First-principles data

## amorphous SiO$_2$ surface bearing 4.1 OH groups per nm², reaction O-H* + MoOCl4 → O-MoOCl3* + HCl at a full inhibitor layer of ethanol (bound by EtOH + OH* → C2H5O* + H2O; 3.4 per nm²), less one molecule per cell,, surface cell area 1.45 nm²
rev-vdW-DF2//r2SCAN+rVV10 results
remark: not checked against measurements; one patch of a glass that a learned potential made; the separated products may be too high; the slab has a lower form
overall energy change of reaction from isolated reactants to isolated products: 0.05 eV

## alpha-aluminum(III) oxide (R$\bar{3}$c, no. 167), Fe$_\text{Al}$ center, most stable geometry for each charge state
r2SCAN results
remark: not checked against measurements
(0/1-) level relative to the valence band maximum: 3.72 eV
pressure coefficient of the energy separation from the VBM up to the (0/-1) level: 15 meV/GPa
pressure coefficient of E$_C$ − ε(0/-1): 35 meV/GPa

## reaction CHC* → CH* + C* on N-terminated ε-TaN(10-11)
rev-vdW-DF2 results
remark: not checked against measurements
energy change of the surface reaction, each species adsorbed on its own: 0.13 eV

## gaseous Ga(OMe)3
PBE0-D3(BJ) results
interatomic distance between the central gallium atom and the oxygen atom of the ligand: 1.760 Å
central Ga atomic charge from intrinsic atomic orbitals: 1.27 e
QTAIM atomic charge q(Ga) at the central atom: 1.88 e

## the gas-phase dissociation CoOBr → CoBr + O
B2GP-PLYP-D3(BJ)//ωB97X-D3(BJ) results
remark: not checked against measurements; spin-contaminated; an electronic state is unsure
BDE at 0 K: 4.84 eV

## reaction MoO$_2$I$_2$* + Al* → MoO$_2$I* + AlI* on the Mo(321) surface
harmonic transition-state theory on rev-vdW-DF2 results
remark: this method missed its lab check on barriers
log10 of the forward rate constant in s⁻¹ at 200 °C, per site at unit coverages: 7.3
log10 of the forward rate constant in s⁻¹ at 300 °C, per site at unit coverages: 8.1
log10 of the forward rate constant in s⁻¹ at 400 °C, per site at unit coverages: 8.7
common logarithm of the rate constant of the back reaction in s⁻¹ per site, at 300 °C and unit coverages: 9.7

## diamond cubic elemental silicon, C$_\text{i}$-Pt$_\text{Si}$, Cs geometry, charge q = +1
HSE06 at r2SCAN's lattice results
average distance between the defect C and its 3 neighbouring Si atoms in a supercell of 64 lattice sites sampled at a single k-point: 1.821 Å

## gas-phase ion-pair formation e⁻ + SiEt(OMe)3 → Si(OMe)3⁺ + C2H5⁻ + e⁻
ωB97M-V//ωB97X-D3(BJ) results
remark: not checked against measurements
thermochemical threshold E$_{th}$(0 K): 10.24 eV

## non-crystalline In-Ga oxide of metal composition In:Ga = 3:1, O atom (bonded to 4 In; 3.49 Å from the defect) at interstitial H (charge -1; as H on metal; nearest metals In at 1.9 Å, In at 2.0 Å, Ga at 2.8 Å, Ga at 3.2 Å and In at 3.4 Å)
HSE06 on r2SCAN geometries results
remark: such values missed their lab check; a learned potential made the glass; usually not the lowest form at this charge
¹⁷O quadrupolar coupling constant C_Q: 1.97 MHz

## the reaction Al(C2H5)* → Al* + C2H5* on Al/Rh-terminated RhAl(110)
RPBE//rev-vdW-DF2 results
remark: this method puts whole depositions too far uphill
energy change of the surface reaction, each species adsorbed on its own: 1.27 eV

## amorphous In-Ga-Zn oxide (In:Ga:Zn = 5:1:3), Zn atom (bonded to 4 O; 3.39 Å from the defect) at an O vacancy (charge 0; the missing O was bonded to 1 Ga and 2 Zn; nearest metals Ga at 1.6 Å, Zn at 1.7 Å, Zn at 1.7 Å, Zn at 3.0 Å and Zn at 3.2 Å)
r2SCAN results
remark: such values missed their lab check; a learned potential made the glass
C_Q(⁶⁷Zn): 13.4 MHz
η (EFG): 0.26

## RuAl (Pm-3m), N migration by the interstitial mechanism, under 1 bar of N2, as if the solution stayed dilute and no compound formed
r2SCAN + harmonic transition-state theory results
remark: not checked against measurements
log₁₀ of the permeability Φ (atoms m⁻¹ s⁻¹) at 100 °C: -15.4
log₁₀ of the permeability Φ (atoms m⁻¹ s⁻¹) at 400 °C: -0.4
log₁₀ of the permeability Φ (atoms m⁻¹ s⁻¹) at 800 °C: 6.6

## SiH$_3$(NiPr$_2$) over a complete fcc-hollow H adlayer on Ru(0001), 0.99 intact molecules per nm²
rev-vdW-DF2 results
remark: not checked against measurements
adsorbate binding energy E$_b$ (more negative = stronger binding): -0.56 eV

## hexagonal La1 Zn5 (P6/mmm, no. 191), relaxed using the r2SCAN functional
r2SCAN + Boltzmann transport with a constant mean free path results
remark: not checked against measurements
three-axis average of the transverse orbital MR at a field-mean free path product of 100 T nm: 1.9 %
three-axis average of the transverse orbital MR at a field-mean free path product of 1000 T nm: 43 %
longitudinal orbital MR ratio [ρ(B) − ρ(0)]/ρ(0) at Bℓ = 100 T nm, three-axis mean: 0.76 %
longitudinal orbital MR ratio [ρ(B) − ρ(0)]/ρ(0) at Bℓ = 1000 T nm, three-axis mean: 15 %

## InGaZnO4 (P2/m), interstitial Be, with its cations ordered, in the lowest form on its migration path
HSE06 results
remark: a rival form or path lies close; not checked against measurements
min eig(P$_{ij}$), elastic dipole tensor, q = +2, E$_F$ − E$_{VBM}$ = 0 (positive for expansion): -3.5 eV
intermediate principal value of the force dipole tensor (elastic dipole, positive for dilation of the crystal) in the +2 charge state, E$_F$ at the valence band top: 3.2 eV
largest elastic dipole eigenvalue at charge +2, Fermi energy at the valence-band maximum (positive if the lattice expands): 22.8 eV

## beta-trisilicon tetranitride, Au$_\text{Si}$ center, total spin moment of 2 μB in the +1 charge state and 1 μB in the 0 charge state
DD-r2SCAN results
remark: the spin is unsure; such barriers missed their lab check, and real ones can be far lower
classical hole capture barrier at charge 0 from the configuration coordinate diagram: 0.04 eV
Marcus barrier for hole capture in charge state 0: 0.02 eV

## free-standing ZrO$_2$ slab (parent phase: polar orthorhombic Pca21, orientation: (101), cation layers: 8), polar axis c, in-plane lattice relaxed, with areas as cut, with 1 × (OH⁻ added on the positive face and H⁺ added on the negative face) per 37 Å² cell
r2SCAN+rVV10 results
remark: not checked against measurements; sensitive to the arrangement of H; the k-mesh can miss a band edge
ionisation potential at the positive polar surface: 6.19 eV
ionization energy of the negative polar surface: 6.28 eV
E$_{vac}$ − E$_{CBM}$ at the positive polar face: 2.04 eV
EA of the negatively polarized surface: 2.12 eV
computed E$_{gap}$ (counting any surface states): 4.2 eV

## H impurity replacing O at the 180° DW on (100) in the polar o-phase (Pca2_1) of HfO$_2$, with the tetragonal pattern reversed and the polar layers in register, charge +1, defect at (0.25, 0.75, 0.25) of the non-polar parent's cell, 3-fold O site, one defect per 51 Å² of wall
r2SCAN on r2SCAN+rVV10 geometries results
remark: not checked against measurements; uncorrected for its images' field, which can attract the wall
abs(ΔE) between the two domains: 0.003 eV

## SiH$_4$ adsorbed on the Ir(111) surface precovered with 7.8 × 10^14 F atoms/cm², supercell area of 1.03 nm²
RPBE//rev-vdW-DF2 results
remark: the same calculation in rev-vdW-DF2 missed its lab check on clean surfaces; an adsorbed state may be short-lived; only a state on top of the layer, and a chemisorbed one may have been missed; it may split as it lands
adsorption energy ΔE$_{ads}$ (exothermic negative): 0.05 eV

## non-crystalline In-Zn oxide of metal composition In:Zn = 1:3, O atom (neighbours Zn at 2.08 Å (which has 5 O), Zn at 2.09 Å (5 O), In at 2.10 Å (5 O), In at 2.12 Å (5 O)), pristine, quenched model 2, 1 eV broadening, energies calibrated against the measured ZnO peak
r2SCAN with a full core hole results
remark: not checked against measurements; a learned potential made the glass
maximum cross-section σ$_{max}$ of the 1st of 2 O K-edge absorption peaks: 0.71 Mb
O K-edge XAS peak cross-section (peak 2 of 2): 0.93 Mb

## Zr-substituted InGaZnO$_4$ (R3m, 25% of the Ga sublattice, 3.1×10²¹ cm⁻³), host crystal with unmixed Ga and Zn layers at its undoped r2SCAN lattice constants, regularly spaced neutral dopants, without spin-orbit effects
r2SCAN results
remark: not checked against measurements; the Fermi level is uncertain
E$_F$ − E$_C$: 1.892 eV

## (10$\bar{1}$4) NiCl$_2$, reaction Ni(THF)* + THF(g) → Ni(THF)2* at a top Ni atom (originally bonded to 5 Cl), 1.44 nm² supercell
HSE06-D3(BJ)//r2SCAN+rVV10 results
remark: not checked against measurements
reaction energy of ligand uptake: 0.08 eV

## In2O3 (Ia-3) with Sc on 3.12% of the In sites (9.5×10²⁰ cm⁻³), periodic array of neutral dopants, site beside 6 O, at the undoped r2SCAN lattice, site symmetry 2, no spin-orbit coupling
TASK on r2SCAN geometries results
remark: not checked against measurements; another form is close in energy, and other methods may prefer it
free carriers per dopant in the host bands: 0.00

## non-crystalline In–Ga–Zn oxide with [In]:[Ga]:[Zn] = 4:1:1, O atom (bonded to 2 In and 2 Zn at 1.99 to 2.25 Å), defect-free, melt-quenched sample 1
HSE06 on r2SCAN geometries results
remark: such values missed their lab check; a learned potential made the glass; the sign means little, as η is near 1
¹⁷O quadrupolar coupling constant C_Q: -1.62 MHz